Simulation summary

## CaGeSe2 [Pm, No. 6]
r2SCAN results
net spin moment: 0.00 μB per atom